First-principles data

## orthorhombic AlNiLa in Pnma
r²SCAN results
states at the Fermi level per eV per atom of its element (La 5d): 0.39
states at the Fermi level per eV per atom of its element (La 4f): 0.041
states at the Fermi level per eV per atom of its element (Ni 3d): 0.18
states at the Fermi level per eV per atom of its element (Al 3p): 0.18

## Pd3Zn in P63/mmc
r²SCAN results
states at the Fermi level per eV per atom of its element (Pd 4d): 1.30
states at the Fermi level per eV per atom of its element (Zn 3d): 0.012